Calculated properties

1. interstitial H near the interface of HfO2/SiO2 on Si(110), 1.2 Å into the Si from interface 1, the upper (110) face of Si against SiO2, bonded to 1 O at charge +1, bonded to 1 Si at charge -1: TASK (remark: one site in one model; its depth differs with its charge; the same calculation in HSE06 missed its lab check) thermodynamic transition level ε(+1/-1) relative to the Si valence band maximum 0.53 eV
2. N on O's site near the interface of SiO2 on Si(001), 0.5 Å from interface 2 in a-SiO₂, coordinated by 2 Si: r2SCAN (remark: one site in one model; the same calculation in HSE06 missed its lab check) thermodynamic transition level ε(0/-1) relative to the Si valence band maximum 0.02 eV
3. N-vacancy defect near the interface between Si₃N₄ and Si(001), 0.3 Å deep in a-Si₃N₄, measured from interface 1: HSE06 (remark: one site in one model; the carrier is trapped on other atoms nearby; the defect moves or rebonds away from this site; this method missed its lab check) thermodynamic transition level ε(0/-1) relative to the Si valence band maximum 0.46 eV
4. interstitial Si near the interface of Si4O5N2 on Si(001), located 0.3 Å inside the amorphous Si₄O₅N₂ layer from interface 1, coordinated by 1 N + 3 Si at charge +2 and by 1 O + 2 Si at charge -2: r2SCAN (remark: one site in one model; one charge is only metastable; includes a wider rearrangement of the stack; the defect moves or rebonds away from this site; not converged with the cell's size; the same calculation in HSE06 missed its lab check) thermodynamic transition level ε(+2/+1) relative to the Si valence band maximum -0.02 eV, thermodynamic transition level ε(+2/0) relative to the Si valence band maximum -0.68 eV, thermodynamic transition level ε(+1/0) relative to the Si valence band maximum -1.34 eV